Crystal; Symmetry; Theory; Result
LiNaKP; F-43m; HSE06; theoretical E_gap 2.34 eV
BeHf; Pm-3m; r2SCAN; "crystallographic density Dx 10.32 g/cm³; atomization energy per atom 5.19 eV/atom; DOS at EF 0.24 per eV per atom"